Computed values

r2SCAN predicts that a Zn atom (bonded to 4 O; 3.95 Å from the defect) at an O vacancy (charge 0; the missing O was bonded to 2 In, 1 Ga and 1 Zn; nearest metals Ga at 1.5 Å, Zn at 1.8 Å, In at 2.0 Å, In at 2.5 Å and Zn at 3.3 Å) in amorphous InGaZnO4 quenched at 3 K/ps (remark: not checked against measurements; a learned potential made the glass; with the core hole its sign may differ) has an initial-state Zn 1s binding-energy shift (relative to its element's mean in the defect-free film) of 0.33 eV and an initial-state Zn 1s binding-energy shift (relative to the same atom without the defect) of -0.15 eV.